DFT results

crystal & symmetry & functional & remark & energy of mixing from HfTiO and HfZrO in the P2/m structure [meV/atom] \\
\hline
Hf$_{4}$O$_{4}$Ti$_{3}$Zr & Cm, #8 & vdW-DF-cx & doubtful: it includes the strain energy of another functional's geometry & 11.05 \\
Hf$_{2}$O$_{2}$TiZr & C2/m, #12 & vdW-DF-cx & doubtful: it includes the strain energy of another functional's geometry & 26.87 \\